Computed values

Ni-Al compound NiAl7 [P-1, #2], neutral Al monovacancy (next to 11 Al and 1 Ni), periodic cell with 32 atoms
functional: DFT-r2SCAN
average DOS within approximately ±0.4 eV of the Fermi level: 0.411 states/eV per atom

Hf3Nb2Al3 [P63/mcm], Sc substituting for Nb, 25% Sc
functional: AM05
average DOS within approximately ±0.4 eV of the Fermi level: 0.830 states/eV per atom

HfTi2C3 [P-3m1], neutral O interstitial, 24-atom cell
functional: DFT-PBE
average DOS within approximately ±0.4 eV of the Fermi level: 0.180 states/eV per atom

TaNbCo4 [F-43m]
functional: DFT-PBE
average DOS within approximately ±0.4 eV of the Fermi level: 1.465 states/eV per atom
largest single-site spin moment (m_max): 0.241 Bohr magnetons

LaCrGe3 [P63/mmc], Mn substituting for Cr, 25% Mn
functional: RPBE
average DOS within approximately ±0.4 eV of the Fermi level: 0.486 states/eV per atom
spin polarization around the Fermi energy: 8.15 %
net spin magnetisation per cell: 7.357 Bohr magnetons
largest single-site spin moment (m_max): 2.738 Bohr magnetons

trivanadium tetrasulfide (V3S4) [P6_3/m, #176], neutral S monovacancy (6-fold site), periodic cell with 28 atoms
functional: DFT-PBE
average DOS within approximately ±0.4 eV of the Fermi level: 0.648 states/eV per atom

NiAs-type ZrTe [P63/mmc], Pb substituting for Zr, 1 in 18
functional: revPBE
average DOS within approximately ±0.4 eV of the Fermi level: 0.485 states/eV per atom

gamma′-Co3Nb, neutral Co-on-Nb antisite, periodic cell with 32 atoms
functional: DFT-PBEsol
remark: doubtful
average DOS within approximately ±0.4 eV of the Fermi level: 0.951 states/eV per atom
spin polarization around the Fermi energy: -44.45 %
net spin magnetisation per cell: 18.69 Bohr magnetons

ZnSiSb2 [R3m, #160], neutral Si-on-Sb antisite (next to 1 Si and 3 Zn), periodic cell with 28 atoms
functional: vdW-DF-cx
average DOS within approximately ±0.4 eV of the Fermi level: 0.245 states/eV per atom

CsCl-type LaZn [Pm-3m], Li substituting for Zn, 1 in 16
functional: DFT-r2SCAN
average DOS within approximately ±0.4 eV of the Fermi level: 0.942 states/eV per atom

Ta5Si3 [Fmmm]
functional: RPBE
average DOS within approximately ±0.4 eV of the Fermi level: 0.361 states/eV per atom

cobalt nickel silicide CoNi4Si10 [Immm, #71], In on the Si site (next to 2 Co, 2 Ni and 6 Si), doped with 10% indium
functional: r2SCAN+rVV10
remark: doubtful: the average over energy may be far from the value at the Fermi level itself, and can even change the other way
average DOS within approximately ±0.4 eV of the Fermi level: 0.195 states/eV per atom

ordered Al0.25Ga0.75As [Pm-3m, #221]
functional: AM05
average DOS within approximately ±0.4 eV of the Fermi level: 0.500 states/eV per atom

iron (Fe) [Cmcm, #63], at a (10-10) biaxial strain of +1.5%
functional: PW91
remark: doubtful
average DOS within approximately ±0.4 eV of the Fermi level: 1.405 states/eV per atom

Y2PCl3 [P4/mmm, #123], S on the P site, site fraction 1/4
functional: DFT (LDA)
average DOS within approximately ±0.4 eV of the Fermi level: 0.148 states/eV per atom

Ga-Pb compound GaPb3 [P6_3/mmc, #194], neutral Pb-on-Ga antisite, periodic cell with 24 atoms
functional: DFT-PBE
average DOS within approximately ±0.4 eV of the Fermi level: 0.561 states/eV per atom

niobium tin sulfide NbSnS4 [P2/m, #10]
functional: PBE+D3(BJ)
average DOS within approximately ±0.4 eV of the Fermi level: 0.353 states/eV per atom

ordered W0.5Mo0.5N [P3m1, #156], neutral Mo monovacancy (site 2 of 2), periodic cell with 32 atoms
functional: DFT-PBEsol
average DOS within approximately ±0.4 eV of the Fermi level: 0.350 states/eV per atom

Sr-Cu-Ga compound SrCu2Ga [R-3m, #166], Cd on the Ga site, doped with 25% cadmium
functional: DFT (LDA)
average DOS within approximately ±0.4 eV of the Fermi level: 0.459 states/eV per atom

NaYPd10 [P6/mmm], neutral Pd vacancy (12-fold site), 36-atom cell
functional: DFT-PBEsol
average DOS within approximately ±0.4 eV of the Fermi level: 0.830 states/eV per atom

AuCu3-type lanthanum tristannide, Ce on the La site, site fraction 1/8
functional: DFT-PBEsol
average DOS within approximately ±0.4 eV of the Fermi level: 0.707 states/eV per atom

pyrite-type palladium diselenide, S on the Se site, site fraction 1/16
functional: optB88-vdW
average DOS within approximately ±0.4 eV of the Fermi level: 0.579 states/eV per atom

NbMoS2Se2 [P-6m2, #187]
functional: PBE+D3(BJ)
average DOS within approximately ±0.4 eV of the Fermi level: 0.425 states/eV per atom

Mg-W compound MgW [Cmmm, #65], Cd on the Mg site, -1% (010) epitaxial strain, dopant fraction 1/18
functional: DFT-PBEsol
average DOS within approximately ±0.4 eV of the Fermi level: 0.571 states/eV per atom